{"compound": "monoclinic polymorph of ZrO2 (space group P21/c)", "system": "coherent with the (001) plane of the polar phase at -2% biaxial strain, in its own most stable orientation", "method": "r2SCAN meta-GGA", "remark": "not checked against measurements", "shortest edge of the pseudocubic cell [Å]": 4.970, "middle edge of the pseudocubic cell [Å]": 5.180, "longest edge of the pseudocubic cell [Å]": 5.398}
{"compound": "monoclinic (P21/c) HfO2 with W on 6.25% of the cation sites and compensating vacancies on 3.12% of the cation sites", "system": "stress-free, one quasi-random Hf29W2O64 cell", "method": "DFT (PBEsol)", "remark": "not checked against measurements", "shortest edge of the pseudocubic cell [Å]": 5.087, "middle edge of the pseudocubic cell [Å]": 5.170, "longest edge of the pseudocubic cell [Å]": 5.241}
{"compound": "non-polar orthorhombic (Pbcn) HfO2 with Ti on 6.25% of the cation sites", "system": "clamped to the polar phase's (111) plane at +3% biaxial strain, in its own lowest orientation, one quasi-random Hf30Ti2O64 cell", "method": "r2SCAN meta-GGA", "remark": "not checked against measurements", "shortest edge of the pseudocubic cell [Å]": 4.986, "middle edge of the pseudocubic cell [Å]": 5.196, "longest edge of the pseudocubic cell [Å]": 5.586}
{"compound": "tetragonal P42/nmc ZrO2 with Ti substituting 6.25% of the cations", "system": "in-plane lattice fixed to the polar phase's (111) plane at +1% biaxial strain, most stable orientation of this phase, one Zr30Ti2O64 special quasirandom structure", "method": "r2SCAN meta-GGA", "remark": "not checked against measurements", "shortest edge of the pseudocubic cell [Å]": 5.080, "middle edge of the pseudocubic cell [Å]": 5.095, "longest edge of the pseudocubic cell [Å]": 5.255}
{"compound": "m-Hf0.5Zr0.5O2 (space group P21/c) with substitutional Gd at 6.25% and Ga at 6.25% of cation sites plus charge-compensating vacancies at 3.12% of O sites", "system": "fully relaxed, single Hf14Zr14Gd2Ga2O62 SQS", "method": "HSE06 hybrid DFT", "remark": "not checked against measurements", "shortest edge of the pseudocubic cell [Å]": 5.156, "middle edge of the pseudocubic cell [Å]": 5.182, "longest edge of the pseudocubic cell [Å]": 5.320}
{"compound": "tetragonal (P42/nmc) ZrO2 with Ge on 6.25% of the cation sites", "system": "clamped to the polar phase's (001) plane at +2% biaxial strain, in its own lowest orientation, one quasi-random Zr30Ge2O64 cell", "method": "r2SCAN meta-GGA", "remark": "not checked against measurements; the tetragonal cell is distorted, and is tetragonal only on average", "shortest edge of the pseudocubic cell [Å]": 5.068, "middle edge of the pseudocubic cell [Å]": 5.154, "longest edge of the pseudocubic cell [Å]": 5.425}
{"compound": "monoclinic polymorph of Hf0.5Zr0.5O2 (space group P21/c)", "system": "in-plane lattice fixed to the polar phase's (101) plane at -2% biaxial strain, most stable orientation of this phase, one Hf16Zr16O64 special quasirandom structure", "method": "r2SCAN meta-GGA", "remark": "not checked against measurements; the monoclinic phase is strongly distorted", "shortest edge of the pseudocubic cell [Å]": 4.950, "middle edge of the pseudocubic cell [Å]": 5.206, "longest edge of the pseudocubic cell [Å]": 5.500}
{"compound": "tetragonal (P42/nmc) Hf0.5Zr0.5O2 with Ge on 6.25% of the cation sites and uncompensated vacancies on 1.56% of the O sites", "system": "stress-free, one quasi-random Hf15Zr15Ge2O63 cell", "method": "r2SCAN meta-GGA", "remark": "not checked against measurements; the tetragonal cell is distorted, and is tetragonal only on average", "shortest edge of the pseudocubic cell [Å]": 5.075, "middle edge of the pseudocubic cell [Å]": 5.080, "longest edge of the pseudocubic cell [Å]": 5.218}